First-principles data

GeSi₆C in R3m, No. 160, +1.6% [11̄00] uniaxial strain; DFT (PBEsol); calculated Eg 0.00 eV
HfMo2NbN4 in Pmm2; HSE06 hybrid DFT; calculated Eg 0.00 eV
Li₂BaGeO₄ in I4̄2m, No. 121; DFT-LDA; calculated Eg 3.84 eV
MgZnSSe in Pmm2; HSE06 hybrid DFT; calculated Eg 3.18 eV
In₂TeS₄ in I4/m, No. 87; DFT-LDA; calculated Eg 1.32 eV
ScBiSb₂Se₂Te₄ in Pm, No. 6, (010) biaxial strain, ε = +1.5%; DD-RSH-CAM; calculated Eg 0.94 eV
BaFe₂C₂ in I4/mmm, No. 139; MN12-SX; calculated Eg 0.00 eV
CuAgHgSiTe4 in I-4; HSE06 hybrid DFT; calculated Eg 0.71 eV